Relaxed structures from a DFT study of Ag at the coincidence interface of Ir(111) with Ti-terminated TiN(111)

They can include metastable forms and reference structures, such as a clean host or a free molecule. Learned potentials proposed many of the starting structures, and made any amorphous part.

A periodic cell (AgIr95N39Ti52), relaxed in r2SCAN with the first 42 atoms held:
187
Lattice="10.8748 0 0 -5.4374 9.4178 0 5.4374 -3.1393 22.7769" pbc="T T T"
N 8.325 -2.415 18.509
N 11.258 -1.698 18.538
N 14.237 -1.001 18.509
N 6.295 -0.256 18.518
N 9.211 0.513 18.538
N 12.149 1.181 18.538
N 10.056 3.412 18.509
N 2.066 4.091 18.518
N 7.945 5.579 18.518
N -0.002 6.277 18.484
N 4.222 1.892 18.575
N 7.121 2.71 18.575
N 4.963 4.812 18.575
Ti 12.946 -2.128 19.702
Ti 5.066 -1.48 19.694
Ti 7.995 -0.733 19.702
Ti 10.873 -0.001 19.678
Ti 2.955 0.66 19.691
Ti 5.984 1.402 19.691
Ti 8.822 2.229 19.691
Ti 11.678 2.857 19.702
Ti 3.658 3.531 19.691
Ti 6.664 4.481 19.691
Ti 9.62 5.127 19.694
Ti 1.621 5.767 19.694
Ti 4.53 6.526 19.691
Ir 9.544 -0.803 21.832
Ir 12.232 -0.751 21.832
Ir 10.843 1.551 21.832
Ir -0.002 6.277 21.841
Ir 4.015 -0.765 21.875
Ir 6.721 -0.771 21.879
Ir 8.104 1.493 21.891
Ir 2.676 1.65 21.891
Ir 9.526 3.86 21.875
Ir 1.407 3.979 21.879
Ir 8.178 6.206 21.879
Ir 2.766 6.319 21.875
Ir 5.526 6.272 21.891
Ir 5.365 1.597 22.014
Ir 6.806 3.848 22.014
Ir 4.136 3.97 22.014
Ir -0.024 1.556 1.374
Ir 2.697 1.564 1.369
Ir 5.462 1.564 1.369
Ir 8.161 1.553 1.362
Ir -1.405 3.92 1.402
Ir 1.318 3.894 1.396
Ir 4.065 3.903 1.371
Ir 6.782 3.941 1.364
Ir 2.738 6.236 1.401
Ir -2.725 6.321 1.398
Ir -0.002 6.276 1.44
Ir 5.443 6.287 1.364
Ir 1.398 8.61 1.395
Ir 4.096 8.615 1.377
Ir -4.08 8.655 1.375
Ir -1.341 8.665 1.403
Ir 1.355 0.79 3.586
Ir 4.078 0.795 3.596
Ir 6.795 0.781 3.589
Ir 9.508 0.771 3.582
Ir -0.023 3.127 3.595
Ir 2.712 3.131 3.595
Ir 5.435 3.132 3.59
Ir 8.138 3.13 3.593
Ir -1.373 5.492 3.607
Ir 1.36 5.476 3.605
Ir 4.089 5.47 3.589
Ir 6.795 5.491 3.592
Ir 0.006 7.85 3.605
Ir 2.733 7.83 3.592
Ir 5.442 7.841 3.586
Ir -2.72 7.861 3.596
Ir 2.717 -0.002 5.807
Ir 5.454 0.004 5.804
Ir 8.155 0.002 5.778
Ir 10.883 0.002 5.781
Ir 1.353 2.33 5.808
Ir 4.08 2.34 5.819
Ir 9.508 2.335 5.815
Ir 6.797 2.353 5.811
Ir -0.011 4.692 5.795
Ir 2.719 4.683 5.806
Ir 5.426 4.702 5.814
Ir 8.138 4.715 5.806
Ir 4.076 7.036 5.781
Ir -1.366 7.067 5.796
Ir 1.381 7.059 5.802
Ir 6.77 7.074 5.821
Ir 4.114 -0.766 8.008
Ir 6.789 -0.79 7.987
Ir 12.292 -0.769 8.04
Ir 2.726 1.562 8.043
Ir 5.459 1.571 8.029
Ir 8.129 1.612 8.033
Ir 10.876 1.601 8.034
Ir 1.34 3.882 8.005
Ir 4.077 3.894 8.03
Ir 6.777 3.925 8.029
Ir 9.475 3.93 8.007
Ir 2.7 6.19 8.006
Ir 5.449 6.214 8.036
Ir 0.004 6.271 7.965
Ir 8.131 6.308 8.001
Ag 9.533 -0.81 8.1
Ir 1.301 5.433 10.179
Ir -1.37 5.547 10.164
Ir 0.069 7.798 10.174
Ir 6.864 0.732 10.291
Ir 1.313 0.78 10.334
Ir 4.155 0.755 10.312
Ir -0.093 3.135 10.298
Ir 2.672 3.085 10.317
Ir 5.438 3.127 10.348
Ir 8.133 3.185 10.305
Ir 4.042 5.442 10.294
Ir 6.799 5.541 10.303
Ir -2.667 7.906 10.293
Ir 9.5 0.752 10.434
Ir 2.744 7.734 10.388
Ir 5.5 7.838 10.454
Ti 4.886 -1.399 12.494
Ti 7.925 -0.661 12.517
Ti 10.87 -0.008 12.526
Ti 2.875 0.738 12.478
Ti 5.808 1.477 12.485
Ti 8.814 2.123 12.493
Ti 0.903 2.896 12.497
Ti 3.813 3.65 12.491
Ti 6.688 4.287 12.49
Ti 9.642 4.947 12.499
Ti 1.766 5.891 12.506
Ti 4.615 6.558 12.507
Ti 7.476 7.192 12.5
N 0.466 4.605 13.615
N -1.689 6.71 13.61
N 1.208 7.528 13.622
N 9.596 -1.183 13.67
N 12.535 -0.512 13.654
N 4.574 0.26 13.667
N 7.509 1.006 13.681
N 10.492 1.702 13.659
N 2.545 2.417 13.678
N 5.435 3.139 13.699
N 8.363 3.842 13.666
N 3.359 5.324 13.673
N 6.249 6.005 13.677
Ti 2.1 4.112 14.846
Ti 7.938 5.543 14.845
Ti -0.009 6.282 14.814
Ti 11.277 -1.698 14.881
Ti 3.33 -0.977 14.852
Ti 6.258 -0.227 14.852
Ti 9.201 0.503 14.881
Ti 12.143 1.201 14.875
Ti 4.187 1.927 14.858
Ti 7.109 2.672 14.861
Ti 10.052 3.38 14.859
Ti 5.006 4.827 14.865
Ti 2.92 7.021 14.866
N 12.957 -2.185 16.09
N 5.013 -1.452 16.076
N 7.936 -0.71 16.093
N 10.874 0.001 16.099
N 2.934 0.712 16.1
N 5.856 1.455 16.112
N 8.789 2.189 16.102
N 11.724 2.898 16.089
N 3.763 3.617 16.113
N 6.684 4.348 16.113
N 9.621 5.072 16.077
N 1.666 5.799 16.079
N 4.583 6.518 16.105
Ti 6.683 -1.926 17.328
Ti 9.604 -1.198 17.32
Ti 12.544 -0.5 17.319
Ti 4.607 0.231 17.341
Ti 7.542 0.978 17.333
Ti 10.47 1.696 17.319
Ti 2.509 2.397 17.332
Ti 8.366 3.877 17.341
Ti 0.425 4.589 17.327
Ti 3.332 5.306 17.344
Ti 6.256 6.042 17.333
Ti 9.196 6.751 17.327
Ti 5.436 3.138 17.376

A periodic cell (AgIr95N39Ti52), relaxed in r2SCAN with the first 42 atoms held:
187
Lattice="10.8748 0 0 -5.4374 9.4178 0 5.4374 -3.1393 22.7769" pbc="T T T"
N 8.325 -2.415 18.509
N 11.258 -1.698 18.538
N 14.237 -1.001 18.509
N 6.295 -0.256 18.518
N 9.211 0.513 18.538
N 12.149 1.181 18.538
N 10.056 3.412 18.509
N 2.066 4.091 18.518
N 7.945 5.579 18.518
N -0.002 6.277 18.484
N 4.222 1.892 18.575
N 7.121 2.71 18.575
N 4.963 4.812 18.575
Ti 12.946 -2.128 19.702
Ti 5.066 -1.48 19.694
Ti 7.995 -0.733 19.702
Ti 10.873 -0.001 19.678
Ti 2.955 0.66 19.691
Ti 5.984 1.402 19.691
Ti 8.822 2.229 19.691
Ti 11.678 2.857 19.702
Ti 3.658 3.531 19.691
Ti 6.664 4.481 19.691
Ti 9.62 5.127 19.694
Ti 1.621 5.767 19.694
Ti 4.53 6.526 19.691
Ir 9.544 -0.803 21.832
Ir 12.232 -0.751 21.832
Ir 10.843 1.551 21.832
Ir -0.002 6.277 21.841
Ir 4.015 -0.765 21.875
Ir 6.721 -0.771 21.879
Ir 8.104 1.493 21.891
Ir 2.676 1.65 21.891
Ir 9.526 3.86 21.875
Ir 1.407 3.979 21.879
Ir 8.178 6.206 21.879
Ir 2.766 6.319 21.875
Ir 5.526 6.272 21.891
Ir 5.365 1.597 22.014
Ir 6.806 3.848 22.014
Ir 4.136 3.97 22.014
Ir -0.027 1.559 1.377
Ir 2.698 1.571 1.362
Ir 5.457 1.572 1.365
Ir 8.159 1.558 1.363
Ir -1.412 3.922 1.407
Ir 1.321 3.897 1.404
Ir 4.063 3.904 1.363
Ir 6.778 3.947 1.362
Ir 2.737 6.244 1.403
Ir -2.729 6.327 1.397
Ir -0.004 6.287 1.444
Ir 5.44 6.293 1.368
Ir 1.397 8.614 1.396
Ir 4.093 8.621 1.378
Ir -4.082 8.66 1.377
Ir -1.344 8.671 1.401
Ir 1.347 0.795 3.586
Ir 4.075 0.804 3.59
Ir 6.793 0.787 3.59
Ir 9.504 0.779 3.588
Ir -0.027 3.134 3.598
Ir 2.705 3.142 3.589
Ir 5.431 3.141 3.587
Ir 8.138 3.141 3.592
Ir -1.379 5.5 3.607
Ir 1.356 5.484 3.606
Ir 4.085 5.486 3.595
Ir 6.787 5.501 3.592
Ir 2.731 7.839 3.595
Ir -2.726 7.873 3.595
Ir 0.002 7.855 3.603
Ir 5.439 7.851 3.589
Ir 2.722 0.016 5.814
Ir 5.444 -0.001 5.78
Ir 8.155 0.016 5.814
Ir 10.867 0.005 5.812
Ir 1.349 2.348 5.808
Ir 4.06 2.36 5.785
Ir 6.804 2.37 5.793
Ir 9.5 2.361 5.812
Ir -0.017 4.705 5.8
Ir 2.708 4.692 5.805
Ir 5.42 4.7 5.823
Ir 8.132 4.722 5.807
Ir -1.37 7.081 5.796
Ir 1.359 7.066 5.792
Ir 4.073 7.067 5.81
Ir 6.776 7.08 5.806
Ir 4.077 -0.791 7.996
Ir 6.853 -0.819 7.998
Ir 9.521 -0.796 8.043
Ir 12.241 -0.757 8.043
Ir 2.681 1.578 8.034
Ir 8.191 1.58 8.04
Ir 10.85 1.575 8.044
Ir 1.331 3.898 8.003
Ir 4.047 3.943 8.022
Ir 9.463 3.949 8.009
Ir 6.79 3.987 8.023
Ir 2.714 6.242 8.005
Ir -0.01 6.292 7.964
Ir 5.417 6.269 8.044
Ir 8.122 6.32 8.002
Ag 5.46 1.583 8.083
Ir 1.284 5.465 10.175
Ir -1.384 5.579 10.176
Ir 0.048 7.848 10.152
Ir 9.518 0.757 10.347
Ir 2.675 3.112 10.293
Ir -0.097 3.156 10.298
Ir 8.117 3.207 10.288
Ir 4.015 5.451 10.31
Ir 6.771 5.562 10.321
Ir 2.744 7.777 10.291
Ir -2.684 7.937 10.296
Ir 1.329 0.815 10.367
Ir 4.146 0.79 10.379
Ir 6.868 0.75 10.407
Ir 5.434 3.156 10.425
Ir 5.458 7.876 10.35
Ti 4.898 -1.41 12.495
Ti 7.925 -0.662 12.504
Ti 10.876 -0.007 12.511
Ti 2.88 0.714 12.492
Ti 5.802 1.477 12.516
Ti 8.795 2.12 12.483
Ti 0.902 2.88 12.495
Ti 3.815 3.641 12.503
Ti 6.69 4.285 12.502
Ti 9.652 4.933 12.493
Ti 1.785 5.871 12.496
Ti 4.639 6.549 12.487
Ti 7.496 7.178 12.495
N 10.486 1.691 13.647
N 0.476 4.597 13.612
N -1.682 6.702 13.612
N 1.219 7.518 13.607
N 9.602 -1.189 13.651
N 12.534 -0.525 13.653
N 4.579 0.243 13.681
N 7.514 0.993 13.692
N 2.548 2.404 13.676
N 5.435 3.139 13.717
N 8.368 3.833 13.665
N 3.373 5.321 13.674
N 6.257 6 13.682
Ti 2.104 4.105 14.848
Ti 7.948 5.537 14.845
Ti 0.002 6.273 14.808
Ti 11.276 -1.702 14.872
Ti 3.33 -0.986 14.86
Ti 6.265 -0.237 14.851
Ti 9.206 0.496 14.875
Ti 12.14 1.195 14.872
Ti 4.186 1.919 14.872
Ti 7.115 2.663 14.867
Ti 10.053 3.369 14.853
Ti 5.011 4.825 14.869
Ti 2.928 7.015 14.855
N 12.957 -2.191 16.09
N 5.016 -1.459 16.076
N 7.941 -0.715 16.089
N 10.875 -0.004 16.096
N 2.932 0.706 16.103
N 5.859 1.45 16.117
N 8.793 2.183 16.102
N 11.726 2.894 16.087
N 3.765 3.614 16.115
N 6.688 4.345 16.115
N 9.625 5.067 16.075
N 1.671 5.796 16.075
N 4.585 6.518 16.103
Ti 6.685 -1.929 17.326
Ti 9.606 -1.201 17.319
Ti 12.545 -0.501 17.317
Ti 4.61 0.229 17.343
Ti 7.541 0.975 17.333
Ti 10.47 1.695 17.317
Ti 2.509 2.394 17.333
Ti 8.366 3.875 17.343
Ti 0.425 4.587 17.324
Ti 3.333 5.306 17.342
Ti 6.258 6.042 17.333
Ti 9.199 6.748 17.328
Ti 5.436 3.137 17.381

A periodic cell (AgIr95N39Ti52), relaxed in r2SCAN with the first 42 atoms held:
187
Lattice="10.8748 0 0 -5.4374 9.4178 0 5.4374 -3.1393 22.7769" pbc="T T T"
N 8.325 -2.415 18.509
N 11.258 -1.698 18.538
N 14.237 -1.001 18.509
N 6.295 -0.256 18.518
N 9.211 0.513 18.538
N 12.149 1.181 18.538
N 10.056 3.412 18.509
N 2.066 4.091 18.518
N 7.945 5.579 18.518
N -0.002 6.277 18.484
N 4.222 1.892 18.575
N 7.121 2.71 18.575
N 4.963 4.812 18.575
Ti 12.946 -2.128 19.702
Ti 5.066 -1.48 19.694
Ti 7.995 -0.733 19.702
Ti 10.873 -0.001 19.678
Ti 2.955 0.66 19.691
Ti 5.984 1.402 19.691
Ti 8.822 2.229 19.691
Ti 11.678 2.857 19.702
Ti 3.658 3.531 19.691
Ti 6.664 4.481 19.691
Ti 9.62 5.127 19.694
Ti 1.621 5.767 19.694
Ti 4.53 6.526 19.691
Ir 9.544 -0.803 21.832
Ir 12.232 -0.751 21.832
Ir 10.843 1.551 21.832
Ir -0.002 6.277 21.841
Ir 4.015 -0.765 21.875
Ir 6.721 -0.771 21.879
Ir 8.104 1.493 21.891
Ir 2.676 1.65 21.891
Ir 9.526 3.86 21.875
Ir 1.407 3.979 21.879
Ir 8.178 6.206 21.879
Ir 2.766 6.319 21.875
Ir 5.526 6.272 21.891
Ir 5.365 1.597 22.014
Ir 6.806 3.848 22.014
Ir 4.136 3.97 22.014
Ir -0.026 1.557 1.375
Ir 2.7 1.569 1.365
Ir 5.458 1.569 1.362
Ir 8.16 1.555 1.364
Ir -1.401 3.92 1.409
Ir 1.317 3.897 1.395
Ir 4.064 3.902 1.361
Ir 6.775 3.94 1.369
Ir 2.738 6.241 1.403
Ir -2.725 6.328 1.402
Ir -0.001 6.279 1.44
Ir 5.441 6.291 1.367
Ir 1.397 8.613 1.398
Ir 4.095 8.62 1.378
Ir -4.081 8.657 1.375
Ir -1.341 8.669 1.401
Ir 1.35 0.794 3.584
Ir 4.076 0.802 3.591
Ir 6.797 0.783 3.593
Ir 9.505 0.776 3.587
Ir -0.028 3.134 3.594
Ir 2.713 3.137 3.589
Ir 5.438 3.142 3.584
Ir 8.135 3.135 3.595
Ir -1.375 5.499 3.609
Ir 1.361 5.482 3.607
Ir 4.084 5.484 3.594
Ir 6.791 5.498 3.594
Ir 2.731 7.836 3.596
Ir 5.439 7.849 3.588
Ir -2.721 7.865 3.596
Ir 0.006 7.859 3.606
Ir 2.716 -0.005 5.784
Ir 5.442 0.017 5.816
Ir 8.168 0.005 5.806
Ir 10.88 0.009 5.82
Ir 1.337 2.352 5.776
Ir 4.091 2.357 5.789
Ir 6.794 2.364 5.814
Ir 9.507 2.359 5.808
Ir -0.015 4.699 5.795
Ir 2.713 4.676 5.816
Ir 5.427 4.707 5.814
Ir 8.134 4.723 5.811
Ir -1.371 7.08 5.796
Ir 1.368 7.063 5.795
Ir 4.074 7.061 5.809
Ir 6.782 7.078 5.806
Ir 4.139 -0.802 8
Ir 6.833 -0.782 8.003
Ir 9.524 -0.802 8.042
Ir 12.203 -0.808 8.034
Ir 5.493 1.577 8.032
Ir 8.143 1.583 8.039
Ir 10.8 1.572 8.039
Ir 1.308 3.925 7.996
Ir 4.096 3.934 8.02
Ir 6.771 3.935 8.029
Ir 9.47 3.941 8.011
Ir 2.714 6.226 8.009
Ir -0.006 6.276 7.964
Ir 5.423 6.265 8.038
Ir 8.13 6.323 8.002
Ag 2.717 1.553 8.098
Ir 1.293 5.455 10.176
Ir -1.38 5.575 10.173
Ir 0.065 7.824 10.171
Ir 6.86 0.77 10.312
Ir -0.081 3.144 10.284
Ir 5.423 3.139 10.333
Ir 8.128 3.214 10.309
Ir 4.017 5.44 10.307
Ir 6.775 5.563 10.315
Ir 2.747 7.773 10.286
Ir -2.68 7.95 10.278
Ir 1.3 0.804 10.431
Ir 4.186 0.764 10.402
Ir 9.508 0.755 10.351
Ir 2.667 3.095 10.401
Ir 5.453 7.869 10.354
Ti 4.889 -1.4 12.495
Ti 7.92 -0.669 12.5
Ti 10.882 -0.001 12.512
Ti 2.872 0.737 12.502
Ti 5.805 1.468 12.503
Ti 8.795 2.122 12.483
Ti 0.898 2.879 12.514
Ti 3.815 3.646 12.505
Ti 6.691 4.286 12.49
Ti 9.649 4.931 12.491
Ti 1.779 5.875 12.496
Ti 4.637 6.551 12.483
Ti 7.493 7.183 12.489
N 9.597 -1.191 13.649
N 0.472 4.601 13.615
N -1.685 6.705 13.609
N 1.215 7.519 13.609
N 12.533 -0.523 13.658
N 4.578 0.252 13.683
N 7.511 0.993 13.68
N 10.482 1.691 13.655
N 2.543 2.414 13.695
N 5.44 3.134 13.706
N 8.365 3.835 13.666
N 3.367 5.321 13.673
N 6.257 6.001 13.676
Ti 7.944 5.539 14.842
Ti -0.003 6.276 14.806
Ti 11.276 -1.703 14.871
Ti 3.329 -0.982 14.859
Ti 6.266 -0.239 14.851
Ti 9.201 0.496 14.868
Ti 12.139 1.193 14.88
Ti 4.188 1.925 14.873
Ti 7.113 2.664 14.861
Ti 10.05 3.373 14.858
Ti 2.101 4.108 14.855
Ti 5.013 4.825 14.864
Ti 2.924 7.018 14.857
N 12.956 -2.19 16.088
N 5.015 -1.456 16.076
N 7.941 -0.714 16.089
N 10.872 -0.005 16.096
N 2.933 0.707 16.105
N 5.86 1.45 16.115
N 8.791 2.183 16.1
N 11.723 2.895 16.091
N 3.766 3.616 16.117
N 6.688 4.345 16.112
N 9.623 5.069 16.075
N 1.668 5.799 16.077
N 4.584 6.517 16.101
Ti 6.685 -1.929 17.325
Ti 9.605 -1.2 17.317
Ti 12.545 -0.502 17.319
Ti 4.609 0.23 17.343
Ti 7.542 0.975 17.332
Ti 10.469 1.696 17.318
Ti 2.509 2.394 17.334
Ti 8.366 3.875 17.341
Ti 0.425 4.588 17.326
Ti 3.334 5.306 17.341
Ti 6.256 6.042 17.331
Ti 9.198 6.748 17.326
Ti 5.437 3.137 17.38

A periodic cell (AgIr95N39Ti52), relaxed in r2SCAN with the first 42 atoms held:
187
Lattice="10.8748 0 0 -5.4374 9.4178 0 5.4374 -3.1393 22.7769" pbc="T T T"
N 8.325 -2.415 18.509
N 11.258 -1.698 18.538
N 14.237 -1.001 18.509
N 6.295 -0.256 18.518
N 9.211 0.513 18.538
N 12.149 1.181 18.538
N 10.056 3.412 18.509
N 2.066 4.091 18.518
N 7.945 5.579 18.518
N -0.002 6.277 18.484
N 4.222 1.892 18.575
N 7.121 2.71 18.575
N 4.963 4.812 18.575
Ti 12.946 -2.128 19.702
Ti 5.066 -1.48 19.694
Ti 7.995 -0.733 19.702
Ti 10.873 -0.001 19.678
Ti 2.955 0.66 19.691
Ti 5.984 1.402 19.691
Ti 8.822 2.229 19.691
Ti 11.678 2.857 19.702
Ti 3.658 3.531 19.691
Ti 6.664 4.481 19.691
Ti 9.62 5.127 19.694
Ti 1.621 5.767 19.694
Ti 4.53 6.526 19.691
Ir 9.544 -0.803 21.832
Ir 12.232 -0.751 21.832
Ir 10.843 1.551 21.832
Ir -0.002 6.277 21.841
Ir 4.015 -0.765 21.875
Ir 6.721 -0.771 21.879
Ir 8.104 1.493 21.891
Ir 2.676 1.65 21.891
Ir 9.526 3.86 21.875
Ir 1.407 3.979 21.879
Ir 8.178 6.206 21.879
Ir 2.766 6.319 21.875
Ir 5.526 6.272 21.891
Ir 5.365 1.597 22.014
Ir 6.806 3.848 22.014
Ir 4.136 3.97 22.014
Ir -0.015 1.554 1.384
Ir 2.707 1.568 1.364
Ir 5.464 1.569 1.363
Ir 8.162 1.551 1.371
Ir -1.4 3.926 1.407
Ir 1.324 3.896 1.398
Ir 4.068 3.9 1.365
Ir 6.784 3.942 1.364
Ir 2.743 6.24 1.403
Ir -2.721 6.322 1.396
Ir 0.003 6.276 1.44
Ir 5.447 6.289 1.367
Ir 1.404 8.61 1.396
Ir 4.101 8.617 1.378
Ir -4.075 8.656 1.376
Ir -1.335 8.668 1.403
Ir 1.358 0.792 3.589
Ir 4.089 0.798 3.596
Ir 6.812 0.784 3.589
Ir 9.517 0.774 3.59
Ir -0.014 3.128 3.598
Ir 2.724 3.135 3.593
Ir 5.441 3.137 3.591
Ir 8.144 3.131 3.596
Ir -1.366 5.489 3.606
Ir 1.37 5.481 3.607
Ir 4.095 5.479 3.594
Ir 6.798 5.494 3.591
Ir 2.741 7.832 3.597
Ir 5.45 7.843 3.587
Ir -2.711 7.866 3.592
Ir 0.014 7.856 3.605
Ir 2.713 0.006 5.778
Ir 5.48 0.013 5.785
Ir 8.176 0.002 5.812
Ir 10.884 -0.002 5.814
Ir 1.363 2.334 5.807
Ir 4.089 2.33 5.829
Ir 6.807 2.356 5.818
Ir 9.518 2.353 5.812
Ir -0.003 4.7 5.795
Ir 2.727 4.687 5.807
Ir 5.436 4.707 5.814
Ir 8.148 4.718 5.805
Ir -1.353 7.052 5.771
Ir 1.371 7.066 5.806
Ir 4.089 7.057 5.809
Ir 6.803 7.078 5.813
Ag 4.121 -0.765 8.039
Ir 6.893 -0.788 8.015
Ir 9.542 -0.805 8.043
Ir 12.209 -0.772 8.038
Ir 2.712 1.603 8.039
Ir 5.488 1.618 8.034
Ir 8.158 1.58 8.041
Ir 10.862 1.565 8.04
Ir 1.348 3.884 7.998
Ir 4.087 3.891 8.032
Ir 6.787 3.936 8.028
Ir 9.485 3.946 8.005
Ir 0.041 6.239 7.97
Ir 2.735 6.233 8.006
Ir 5.443 6.266 8.044
Ir 8.12 6.27 7.995
Ir 1.335 5.435 10.166
Ir -1.348 5.582 10.16
Ir 1.358 0.796 10.343
Ir 6.87 0.773 10.297
Ir -0.072 3.147 10.289
Ir 2.687 3.101 10.311
Ir 8.149 3.215 10.304
Ir 4.052 5.442 10.303
Ir 6.809 5.562 10.313
Ir 0.121 7.808 10.26
Ir 2.792 7.767 10.295
Ir -2.64 7.924 10.34
Ir 4.186 0.765 10.4
Ir 9.536 0.753 10.352
Ir 5.454 3.145 10.352
Ir 5.49 7.865 10.37
Ti 4.872 -1.397 12.509
Ti 7.899 -0.665 12.492
Ti 10.862 -0.006 12.512
Ti 2.869 0.728 12.503
Ti 5.801 1.474 12.502
Ti 8.793 2.123 12.479
Ti 0.899 2.89 12.495
Ti 3.81 3.65 12.492
Ti 6.684 4.289 12.492
Ti 9.63 4.938 12.49
Ti 1.754 5.89 12.495
Ti 4.62 6.556 12.492
Ti 7.478 7.197 12.492
N 9.586 -1.183 13.647
N 10.482 1.697 13.646
N 0.459 4.605 13.607
N -1.7 6.703 13.619
N 1.204 7.525 13.626
N 12.523 -0.514 13.658
N 4.568 0.26 13.69
N 7.504 0.996 13.677
N 2.541 2.416 13.68
N 5.428 3.137 13.702
N 8.357 3.835 13.665
N 3.355 5.328 13.663
N 6.247 6.004 13.678
Ti 10.046 3.375 14.85
Ti 2.094 4.114 14.843
Ti 7.933 5.537 14.848
Ti -0.011 6.276 14.812
Ti 11.271 -1.698 14.872
Ti 3.322 -0.981 14.863
Ti 6.258 -0.232 14.853
Ti 9.193 0.499 14.867
Ti 12.133 1.199 14.875
Ti 4.181 1.929 14.872
Ti 7.107 2.666 14.859
Ti 5 4.825 14.862
Ti 2.922 7.02 14.86
N 12.95 -2.188 16.09
N 5.01 -1.454 16.079
N 7.936 -0.712 16.089
N 10.867 -0.001 16.094
N 2.928 0.711 16.104
N 5.855 1.453 16.115
N 8.787 2.185 16.099
N 11.72 2.898 16.087
N 3.759 3.619 16.114
N 6.681 4.345 16.113
N 9.618 5.069 16.075
N 1.664 5.8 16.075
N 4.58 6.519 16.101
Ti 6.681 -1.928 17.325
Ti 9.603 -1.199 17.318
Ti 12.542 -0.5 17.319
Ti 4.606 0.23 17.344
Ti 7.541 0.977 17.333
Ti 10.467 1.695 17.316
Ti 2.507 2.396 17.333
Ti 8.365 3.875 17.341
Ti 0.424 4.586 17.325
Ti 3.331 5.306 17.341
Ti 6.252 6.043 17.33
Ti 9.195 6.75 17.328
Ti 5.436 3.139 17.379
